Calculated properties

Compound, Space group, System, Method, Energy of formation [eV per atom], experiment
Cs2CdGeCl6, "Fm-3m, #225", -, r²SCAN, -1.64, -
LuY3, "Pm-3m, #221", -, r²SCAN, 0.09, -
La2Mn3RuSi4, C2/m, -, r²SCAN, -0.69, -
CrMoO3, "R3c, #161", -, r²SCAN, -2.03, -
RbCaBi, "P4/nmm, #129", -, GGA-PBE, -0.72, -
Ba2B7O8N3, "C2, #5", -, r²SCAN, -2.42, -
NbCoB, "Pnma, #62", -, r²SCAN, -0.52, -
LuHfRu6B, "F-43m, #216", -, r²SCAN, -0.29, -
GaCrSe2, "R-3m, #166", -, r2SCAN+rVV10, -0.57, -
C15 SrPt2, -, -, r²SCAN, -0.95, -
Li2V7O9, "C2/m, #12", -, r²SCAN, -2.40, -
MnCrMoO6, "P42nm, #102", -, r2SCAN+U, -2.06, -
Ge2SeS, "Pmc21, #26", -, HSEsol, -0.24, -
PbSnS3, Pnma, -, GGA-PBE, -0.45, -
FeS2O6F2, "C2, #5", -, r2SCAN+U, -1.68, -
ThHfO4, "I41/amd, #141", -, r²SCAN, -3.75, -
Cs2Zn3N2S, "C2/c, #15", -, r²SCAN, -0.39, -
chalcopyrite ZnGeAs2, -, -, HSE, -0.23, formation enthalpy = -73.2 kJ/mol
Ra2MnCl6, "R-3, #148", -, r²SCAN, -2.45, -
Rb2MnICl3, "I4mm, #107", -, r2SCAN+U+rVV10, -1.86, -
NaLaSnS4, P4122, -, r²SCAN, -1.38, -
Ca2PI, R-3m, -, r2SCAN+rVV10, -1.65, -
Y2Cu2BeSi3, "Amm2, #38", -, r²SCAN, -0.66, -
CsZn2F5, "P-62m, #189", -, GGA-PBE, -2.40, -
LiAuTe, P63mc, no spin, r²SCAN, -0.57, -
Ti3CoB2, "Amm2, #38", -, GGA-PBE, -0.65, -
W2Te3S, "P1, #1", non-spin-polarized, r2SCAN+rVV10, -0.27, -
TlAlMo2O8, P-3m1, -, r²SCAN, -2.25, -
IrCdGe, P4/nmm, no spin, r²SCAN, -0.15, -
Sr2RhTaO6, "I4/m, #87", -, r2SCAN+rVV10, -2.81, -
Y4Ni2Ge3Si3, P6/mmm, -, r²SCAN, -0.85, -
LiGaS2, I-42d, -, GGA-PBEsol, -1.04, -